With DFT (r2SCAN), we obtain for Mg3Rh3Ga2B in P-62m, no. 189 an interband ε2 (3 eV) of 18 and an interband ε2 (5 eV) of 6.8.

With DFT (r2SCAN), we obtain for LaGa2Al2 in I4/mmm an interband ε2 (0.5 eV) of 43, an interband ε2 (0.75 eV) of 34, an interband ε2 (1 eV) of 29, an interband ε2 (1.25 eV) of 41, an interband ε2 (1.5 eV) of 34 and an interband ε2 (2 eV) of 24.